{"compound": "Fdd2 Y3Ge5(001) on Fm-3m Au(100)", "method": "r²SCAN+rVV10", "work of separation W_sep [J m-2]": 2.57, "shortest film–substrate distance [Å]": 2.53, "Φ(Y3Ge5) − Φ(Au) [eV]": -0.771}